We ran HSE06 hybrid DFT on extra O atom at an interstitial site near the amorphous Al2O3/amorphous InGa3Zn2O8 interface (depth 0.2 Å in a-Al2O3 from interface 1, q = +1: 1 Ga and 1 O neighbours, q = -2: 2 Ga and 1 Zn neighbours) (remark: one site in one model; its depth differs with its charge) and found that its net magnetic moment (spin only) in charge state -1 is 1 μB, its closest-neighbor bond length of the O atom, to Ga, charge state -1 is 1.866 Å, its IAO charge of the O atom, charge state -1 is -0.63 e and its maximum Hirshfeld spin moment on a single atom (O), charge state -1 is 0.71 μB.